First-principles data

Q: What does PBE+D3(BJ) give for ordered Hf0.75Ti0.25S2 (P2/m)?
A: The a-axis length is 8.375 angstrom, the b-axis length is 3.556 angstrom, the unit-cell parameter c is 8.403 angstrom, the theoretical density is 5.588 g/cm³, the mean distance to the closest neighbouring atom is 2.492 angstrom and the conventional-cell β is 94.23 °.

Q: What does PET-OMat-S (machine-learned potential) give for MgCdZn3S5 (R3m)?
A: The cell volume per atom is 21.9 Å^3/atom.

Task: estimate the MACE-MPA-0 (machine-learned potential) result for Al3InGa4As8 (R3m).
Answer: c44 25.33 GPa, largest normal-mode wavenumber at the simulation cell's Brillouin-zone center 330.0 cm^-1 and mixing energy relative to InGaAs2 and AlGaAs2 in the R3m structure 6.879 meV/atom

Q: What does LDA give for a sheet of YCl (R-3m) (2 layers)?
A: The density of states within about 0.2 eV of the Fermi energy is 1.501 states/eV per atom.